First-principles data

Cu [Fm-3m], Ag-H pair (Ag on Cu's site and interstitial H), 108-site supercell, 2.05 Å apart, sharing 4 host neighbours, H beside 5 Cu by RPBE on rescaled r²SCAN geometries (remark: not checked against measurements) → binding energy (positive for attraction) -0.087 eV
a-InGaZnO (In:Ga:Zn = 2:1:1), O atom (of a hydroxyl; neighbours Zn at 2.03 Å (which has 4 O), In at 2.21 Å (5 O), In at 2.38 Å (7 O); H at 0.969 Å; 0.97 Å from the defect) at an O vacancy holding two H (charge +2; as one H on metal and a hydroxyl; the missing O was bonded to 3 In and 1 Zn; nearest metals Zn at 1.8 Å, In at 2.1 Å, In at 2.4 Å, In at 2.4 Å and Ga at 3.8 Å) by LAK ΔSCF on r²SCAN geometries (remark: a learned potential made the glass; without the cell's charged background, about 0.2 eV higher per unit of positive charge) → E$_B$(O 1s) − ⟨E$_B$(O 1s, defect-free film)⟩ 1.99 eV